First-principles data

HSE run on trigonal BaRhBiO6 [P312, no. 149], (11-20) surface plane, 5.4 Å thick finished: E_vac − E_VBM = 7.0 eV
HSE run on rhombohedral In4Ga3P2As5 [R3m, no. 160], neutral Vac_In (site 2 of 4), 42-atom host supercell finished: calculated highest occupied to lowest unoccupied eigenvalue gap = 0.000 eV